Simulation summary

| Compound | Symmetry | Functional | Remark | Si3P4–Ge3P4 mixing energy (P63/m endmembers as reference) [meV per atom] |
|---|---|---|---|---|
| monoclinic Si2GeP4 | P21/m, No. 11 | optB86b-vdW | doubtful: it includes the strain energy of another functional's geometry | 6.393 |